Computed values

[PET-OMAD-S (machine-learned potential)] Zr2MoC2N (P-3m1): volume = 11 Å^3/atom
[PET-OMat-S (machine-learned potential)] Ag2Ga2S3Te (C2), -1.5% biaxial strain in the (010) plane: volume = 24 Å^3/atom